compound	system	theory	remark	isotropic component of the phosphorus-31 hyperfine tensor [MHz]	axial hyperfine parameter b of phosphorus-31 (with A∥ = a + 2b) [MHz]
gallium phosphide	Hf substitutional on Ga, charge 0, spin 1/2, about D2 symmetry, nucleus: P with 4 Ga at 2.35 to 2.36 Å, 5.97 Å from the atom with the most spin, mean of 4 alike	DD-PBE0 on HSE06 geometries	the isotropic part lacks core polarization	7.48	0.77